DFT results

Q: What does r²SCAN give for a N3Rb(101) slab (space group P4/mmm, tetragonal)?
A: The E_surf is 0.18 J m-2.

Q: What does r²SCAN give for the (110) surface of FeBe5 (space group F-43m)?
A: The E_surf is 2.24 J m-2.

Q: What does GGA-PBEsol give for a Ga5Ni2Y(121) slab (space group Immm, orthorhombic) (no spin)?
A: The E_surf is 1.22 J m-2.

Q: What does r²SCAN+rVV10 give for a zinc-blende MgTe(110) slab?
A: The E_surf is 0.47 J m-2.